Computed values

- a-InGaZnO4 obtained at a quenching rate of 3 K ps⁻¹, Ga atom (bonded to 4 O; 3.60 Å from the defect) at an O vacancy holding one H (charge -1; as H on metal; the missing O was bonded to 3 In; nearest metals In at 1.9 Å, In at 1.9 Å, In at 2.0 Å, Zn at 2.9 Å and Ga at 3.5 Å): HSE06 on r2SCAN geometries (remark: such values missed their lab check; a learned potential made the glass; metals trap two of the electrons, and in HSE06 such forms are almost never as stable as charge +1; includes a lasting rearrangement of the glass) quadrupole coupling C_Q of ⁷¹Ga 16.5 MHz